Simulation summary

Y2OBr2 [C2/m], 2D form, 2L by HSE06+D3(BJ) → calculated electronic band gap 0.41 eV